Calculated properties

Within PBEsol on rescaled r2SCAN geometries, a free-standing 3.93 nm thick (100) film of Cu [Fm-3m] (22 atomic layers) (remark: this method missed its lab check on elements' work functions) is found to have a WF of 4.64 eV.
Within r2SCAN+rVV10, Ag on Ir(111) in pseudomorphic registry (3 monolayers) is found to have a workfunction of 4.79 eV, a shortest adlayer–Ir(substrate) interatomic distance, first adlayer of 2.87 Å, a Bader charge per atom in the first layer of 0.07 e, a magnitude of the Hirshfeld spin moment per top-layer atom of 0.00 Bohr magnetons and a first moment of the top layer's d-projected DOS relative to EF of -4.58 eV.
A free-standing 1.04 nm diameter [110] nanowire of Mo [Im-3m] (24 atoms per repeat) was studied in RPBE on rescaled r2SCAN geometries (remark: this method missed its lab check on elements' work functions), where its WF equals 3.95 eV.
Within rev-vdW-DF2, atomic chlorine adsorbed as a layer on Al/Rh-terminated RhAl(110) (1.01 nm² cell) (remark: the surface itself rearranges) is found to have a φ (coverage 9.9 nm⁻²) of 5.42 eV and an average Bader charge per adsorbate at a coverage of 9.9 nm⁻² of -0.68 e.
Within DFT (r2SCAN), a free-standing 1.17 nm thick (001) film of WSi2 [I4/mmm] (9 atomic layers, both faces Si-terminated and cut 1.29 Å above the next W layer) (remark: this method missed its lab check on elements' work functions) is found to have a WF of 4.60 eV.
A substrate-free layer, 0.76 nm thick, parallel to the (110) plane of cubic NiSi2 [Fm-3m, No. 225] (4 atomic layers) was studied in RPBE on rescaled r2SCAN geometries (remark: this method missed its lab check on elements' work functions), where its WF equals 4.53 eV.
Within RPBE on rescaled r2SCAN geometries, a freestanding [100]-oriented nanowire, 0.48 nm in diameter, of cubic AlRu [Pm-3m, No. 221] (4 atoms per repeat, as Al2Ru2) (remark: this method missed its lab check on elements' work functions) is found to have a WF of 3.87 eV.
C2H4 adlayer on the Rh(211) surface (1.07 nm² cell) was studied in rev-vdW-DF2, where its φ (coverage 6.6 nm⁻²) equals 4.27 eV and its average Bader charge per adsorbate at a coverage of 6.6 nm⁻² equals -0.16 e.
Within RPBE on rescaled r2SCAN geometries, a substrate-free layer, 1.7 nm thick, parallel to the (001) plane of orthorhombic TiSi2 [Fddd, No. 70] (with a the shortest axis and c the longest, 8 atomic layers, with 5.1 N atoms/nm² adsorbed in an ordered layer on the top face) (remark: this method missed its lab check on elements' work functions) is found to have a WF (avg. of top and bottom faces) of 3.90 eV.
Within rev-vdW-DF2, an adlayer of CH on N-terminated ε-TaN(10-11) (1.12 nm² cell) is found to have a φ (coverage 5.4 nm⁻²) of 4.49 eV, an average Bader charge per adsorbate at a coverage of 5.4 nm⁻² of -0.85 e, a φ (coverage 7.1 nm⁻²) of 4.39 eV, an average Bader charge per adsorbate at a coverage of 7.1 nm⁻² of -0.63 e, a φ (coverage 8.9 nm⁻²) of 4.15 eV and an average Bader charge per adsorbate at a coverage of 8.9 nm⁻² of -0.47 e.
an adlayer of atomic Sc on Al/Sc-terminated Al3Sc(111) (1.16 nm² cell) was studied in rev-vdW-DF2 (remark: at best metastable in rev-vdW-DF2; lies above a mixture of thinner and denser layers in rev-vdW-DF2; the program warned about an electronic state), where its φ (coverage 12.1 nm⁻²) equals 3.83 eV.
Within rev-vdW-DF2, an adlayer of NH2 on Si-terminated MnP-type RhSi(011) (axes b < a < c) (1.58 nm² cell) is found to have a φ (coverage 0.6 nm⁻²) of 4.63 eV, an average Bader charge per adsorbate at a coverage of 0.6 nm⁻² of -0.72 e, a φ (coverage 2.5 nm⁻²) of 4.11 eV, an average Bader charge per adsorbate at a coverage of 2.5 nm⁻² of -0.70 e, a φ (coverage 5.1 nm⁻²) of 3.89 eV and an average Bader charge per adsorbate at a coverage of 5.1 nm⁻² of -0.73 e.
Within DFT (r2SCAN), a free-standing 3.03 nm thick (111) film of IrAl [Pm-3m] (35 atomic layers, both faces Al-terminated) (remark: this method missed its lab check on elements' work functions) is found to have a WF of 4.83 eV.
Within DFT (PBEsol), a freestanding [110]-oriented nanowire, 0.74 nm in diameter, of cubic Pt [Fm-3m, No. 225] (8 atoms per repeat) (remark: this method missed its lab check on elements' work functions) is found to have a WF of 5.54 eV.
an adlayer of NiCp on Ni(111) (0.85 nm² cell) was studied in rev-vdW-DF2, where its φ (coverage 4.7 nm⁻²) equals 4.22 eV and its average Bader charge per adsorbate at a coverage of 4.7 nm⁻² equals -0.14 e.
Within rev-vdW-DF2, atomic carbon adsorbed as a layer on Co/Si-terminated CoSi2(110) (1.21 nm² cell) is found to have a φ (coverage 0.8 nm⁻²) of 5.12 eV, an average Bader charge per adsorbate at a coverage of 0.8 nm⁻² of -1.97 e, a φ (coverage 2.5 nm⁻²) of 5.17 eV and an average Bader charge per adsorbate at a coverage of 2.5 nm⁻² of -1.98 e.
an adlayer of TiCp on Al-terminated Al3Ti(110) (1.4 nm² cell) was studied in rev-vdW-DF2, where its φ (coverage 3.6 nm⁻²) equals 3.86 eV and its average Bader charge per adsorbate at a coverage of 3.6 nm⁻² equals 0.38 e.
HCOO adlayer on the Ru(10-11) surface (0.93 nm² cell) was studied in rev-vdW-DF2, where its φ (coverage 7.6 nm⁻²) equals 3.71 eV, its average Bader charge per adsorbate at a coverage of 7.6 nm⁻² equals -0.54 e, its φ (coverage 8.6 nm⁻²) equals 5.40 eV, its average Bader charge per adsorbate at a coverage of 8.6 nm⁻² equals -0.51 e, its φ (coverage 10.8 nm⁻²) equals 6.80 eV and its average Bader charge per adsorbate at a coverage of 10.8 nm⁻² equals -0.48 e.
Within rev-vdW-DF2, an adlayer of NO on N/Ti-terminated TiN(100) (1.07 nm² cell) (remark: the surface itself rearranges) is found to have a φ (coverage 13.0 nm⁻²) of 6.09 eV, an average Bader charge per adsorbate at a coverage of 13.0 nm⁻² of -0.37 e, a φ (coverage 14.9 nm⁻²) of 6.18 eV and an average Bader charge per adsorbate at a coverage of 14.9 nm⁻² of -0.36 e.
the Cp-covered Mo3Si(110) surface terminated by Si (2.03 nm² cell) was studied in rev-vdW-DF2, where its φ (coverage 0.5 nm⁻²) equals 4.32 eV, its average Bader charge per adsorbate at a coverage of 0.5 nm⁻² equals -1.19 e, its φ (coverage 1.5 nm⁻²) equals 4.07 eV, its average Bader charge per adsorbate at a coverage of 1.5 nm⁻² equals -0.78 e, its φ (coverage 2.0 nm⁻²) equals 4.01 eV and its average Bader charge per adsorbate at a coverage of 2.0 nm⁻² equals -0.73 e.
surface-bound CH3O on the mixed Al/Ni-terminated (110) plane of NiAl (0.94 nm² cell) was studied in rev-vdW-DF2 (remark: the surface itself rearranges; at best metastable in rev-vdW-DF2), where its φ (coverage 11.7 nm⁻²) equals 3.13 eV and its average Bader charge per adsorbate at a coverage of 11.7 nm⁻² equals -0.84 e.
Within r2SCAN+rVV10, Rh on Pd(110) in pseudomorphic registry (3 monolayers) (remark: the slab's magnetism may be an artefact) is found to have a workfunction of 4.65 eV, a shortest adlayer–Pd(substrate) interatomic distance, first adlayer of 2.71 Å, a Bader charge per atom in the first layer of 0.07 e, a magnitude of the Hirshfeld spin moment per top-layer atom of 1.02 Bohr magnetons and a first moment of the top layer's d-projected DOS relative to EF of -1.87 eV.
Within RPBE on rescaled r2SCAN geometries, a freestanding [110]-oriented nanowire, 2.66 nm in diameter, of cubic Al [Fm-3m, No. 225] (99 atoms per repeat) (remark: this method missed its lab check on elements' work functions) is found to have a WF of 4.05 eV.
(010)-oriented NiSi (Pnma axes, b shortest) with 14.2 hydrogen atoms per square nanometer adsorbed on its previously bare surface (1.13 nm² cell) was studied in rev-vdW-DF2//r2SCAN+rVV10 (remark: a rebuilt layer, which a real surface needn't reach; the starting surface has a lower form), where its surface work function equals 4.96 eV and its work function change relative to the unmodified surface equals 0.09 eV.
Within rev-vdW-DF2, F/PtSi(011), Si-terminated, axes b < a < c (1.58 nm² cell) (remark: lies above a mixture of thinner and denser layers in rev-vdW-DF2; may be far too high, as forms that rebuild the surface were set aside) is found to have a φ (coverage 5.7 nm⁻²) of 6.25 eV and an average Bader charge per adsorbate at a coverage of 5.7 nm⁻² of -0.84 e.
A substrate-free layer, 1.84 nm thick, parallel to the (110) plane of tetragonal Al2Cu [I4/mcm, No. 140] (17 atomic layers, both faces Al-terminated and cut 1.35 Å above the next Al layer, with 4.9 O atoms/nm² adsorbed in an ordered layer on the top face) was studied in PBEsol on rescaled r2SCAN geometries (remark: this method missed its lab check on elements' work functions), where its WF (avg. of top and bottom faces) equals 4.34 eV.
Within r2SCAN+rVV10, Rh on Pt(110) in pseudomorphic registry (1 monolayer) (remark: the slab's magnetism may be an artefact) is found to have a workfunction of 4.54 eV, a shortest adlayer–Pt(substrate) interatomic distance, first adlayer of 2.63 Å, a Bader charge per atom in the first layer of 0.20 e, a magnitude of the Hirshfeld spin moment per top-layer atom of 1.45 Bohr magnetons and a first moment of the top layer's d-projected DOS relative to EF of -1.87 eV.
Within r2SCAN+rVV10, Hf on Mg(0001) in pseudomorphic registry (3 monolayers) is found to have a workfunction of 4.34 eV, a shortest adlayer–Mg(substrate) interatomic distance, first adlayer of 3.18 Å, a magnitude of the Hirshfeld spin moment per top-layer atom of 0.84 Bohr magnetons and a first moment of the top layer's d-projected DOS relative to EF of 1.76 eV.
adsorbed layer of Br atoms on Al-terminated Al3Ta(110) (1.4 nm² cell) was studied in rev-vdW-DF2 (remark: the surface itself rearranges; may be far too high, as forms that rebuild the surface were set aside), where its φ (coverage 7.9 nm⁻²) equals 4.97 eV, its average Bader charge per adsorbate at a coverage of 7.9 nm⁻² equals -0.77 e, its φ (coverage 8.6 nm⁻²) equals 5.11 eV, its average Bader charge per adsorbate at a coverage of 8.6 nm⁻² equals -0.76 e, its φ (coverage 10.0 nm⁻²) equals 5.41 eV and its average Bader charge per adsorbate at a coverage of 10.0 nm⁻² equals -0.76 e.
Within RPBE on rescaled r2SCAN geometries, a freestanding [2-1-10]-oriented nanowire, 1.58 nm in diameter, of hexagonal MoP [P-6m2, No. 187] (44 atoms per repeat, as Mo22P22) (remark: this method missed its lab check on elements' work functions) is found to have a WF of 4.36 eV.
Within rev-vdW-DF2, an adlayer of SiH3 on Si-terminated tetragonal MoSi2(112) (1.24 nm² cell) (remark: the surface itself rearranges) is found to have a φ (coverage 8.1 nm⁻²) of 4.95 eV and an average Bader charge per adsorbate at a coverage of 8.1 nm⁻² of -0.03 e.
the Ir(111) surface carrying 5.2 adsorbed sulfur atoms per nm², with no termination before adsorption (0.76 nm² cell) was studied in rev-vdW-DF2//r2SCAN+rVV10 (remark: r2SCAN+rVV10 missed its lab check on level shifts), where its surface work function equals 5.15 eV and its work function change relative to the unmodified surface equals -0.61 eV.